The (110) surface of PaVO5 (Pbcm) was studied in r2SCAN+rVV10, where its surface energy equals 1.1 J/m². FeAs₄ (No. 12) was studied in DFT-r2SCAN, where its bulk modulus equals 110 GPa.